DFT results

interstitial H in amorphous InGaZnO4 of low density (5.53 g/cm³), mean over samples
functional: r²SCAN + transition-state theory
remark: a learned potential made the glass; the activation energy is too high, to judge by measurements
log₁₀(D / cm² s⁻¹) at 100 °C for E_F = E_CBM, including trapping at q = -1: -18.2
log₁₀(D / cm² s⁻¹) at 200 °C for E_F = E_CBM, including trapping at q = -1: -14.8
log₁₀(D / cm² s⁻¹) at 300 °C for E_F = E_CBM, including trapping at q = -1: -12.5